Calculated properties

crystal, space group, case, functional, remark, DOS within ~0.4 eV of EF [states/eV per atom]
Zr7C2N5, P-1, "S at the N position (site 1 of 3), site fraction 1/10", SOGGA, -, 0.306
intermetallic Au6CuSn12, R-3, -, r2SCAN meta-GGA, doubtful, 0.373
C15 NbCr2, Fd-3m, "Zr at the Cr position, site fraction 1/16", r2SCAN meta-GGA, -, 0.914
intermetallic Nb6FeSn2, P31m, -, HISS, -, 0.411